Calculated properties

- purpurite (MnO4P): PBEsol (remark: not the ground state) density of states within about 0.4 eV of the Fermi energy 0.072 states/eV per atom, spin polarization near E_F 99.97 %, largest on-site spin moment 3.308 μB
- AlB2-type NbB2 (space group P6/mmm), Al substituting for B, 2.78% Al: r2SCAN density of states within about 0.4 eV of the Fermi energy 0.331 states/eV per atom
- AlNbRu2 (space group Fm-3m), molybdenum-on-niobium substitution, 1 in 8: PBEsol density of states within about 0.4 eV of the Fermi energy 0.214 states/eV per atom
- Cu3La2Pt (space group Fmmm): r2SCAN density of states within about 0.4 eV of the Fermi energy 0.601 states/eV per atom